DFT results

compound & case & theory & remark & result \\
\hline
the reaction Si3H8* → SiH3SiH2SiH2* + H* on Si-terminated CoSi2(111) precovered with 6.3 CH2CHCH2 per nm² & 1.12 nm² cell & r²SCAN+rVV10//rev-vdW-DF2 & the same calculation in rev-vdW-DF2 missed its lab check on clean surfaces' barriers; the surface itself rearranges; the barrier may be too high, as the path starts above the reactants' lowest state; the layer rearranges into a higher form than its reference, and a lower one may exist; the search may have missed a lower arrangement of the layer; a lower path may have been missed; only an estimate, as no saddle converged & activation energy from the adsorbed reactant 1.58 eV \\
the reaction CH3CH(CH3)OH* → CH3C(CH3)OH* + H* on Mo(110) precovered with 2.3 (Cp) per nm² & 1.75 nm² cell & RPBE//rev-vdW-DF2 & the reactant is unbound in this method, so this means little & activation energy from the adsorbed reactant 1.15 eV \\
reaction HfCp(NH)Cl2* → HfCpNCl2* + H* on Hf/N-terminated HfN(100) & - & r²SCAN+rVV10//rev-vdW-DF2 & the same calculation in rev-vdW-DF2 missed its lab check; the barrier may be too low, as DFT didn't follow the whole path & activation energy from the adsorbed reactant 1.46 eV \\
surface reaction CH3CH2OH(ads) → CH3CHOH(ads) + H(ads) on Cp-covered Ir(111) (1.9 Cp nm⁻²) & slab cell with a surface area of 1.61 nm² & optB88-vdW//rev-vdW-DF2 & the same calculation in rev-vdW-DF2 missed its lab check on clean surfaces' barriers; the layer has a lower arrangement that the search missed & activation energy from the adsorbed reactant 0.79 eV; reverse reaction barrier with respect to separately adsorbed products 0.96 eV \\
adsorbed CH3CNC(CH2)CH2 → adsorbed CH3CNC(CH)CH2 + adsorbed H on θ-CuAl2(101) with Al/Cu termination & - & RPBE//rev-vdW-DF2 & the surface itself rearranges & activation energy from the adsorbed reactant 1.50 eV \\
reaction Rh(CH2CHCHCH2)(Cp)* → Rh(CH2CHCHCH)(Cp)* + H* on Rh(111) precovered with 12.7 H per nm² & slab cell with a surface area of 1.57 nm² & r²SCAN+rVV10//rev-vdW-DF2 & the same calculation in rev-vdW-DF2 missed its lab check on clean surfaces' barriers; an adsorbate's ring lies on the surface, and has nearly left its metal; an adsorbed state may be short-lived; the slab's lower magnetic state isn't used & activation energy from the adsorbed reactant 1.11 eV \\
the reaction COH* → CO* + H* on Al-terminated NiAl(100) & - & r²SCAN+rVV10//rev-vdW-DF2 & the same calculation in rev-vdW-DF2 missed its lab check; only an estimate, as no saddle converged & activation energy from the adsorbed reactant 0.74 eV \\